When KPt2S3 (R-3m) is calculated with HSE06 with spin-orbit coupling where it matters, over all directions, the effective mass of electrons is 0.49 mₑ.